[r2SCAN] Hf2Ni3Ga5 (space group Cmc21), (021) surface, no spin: specific surface energy = 1.76 J m⁻²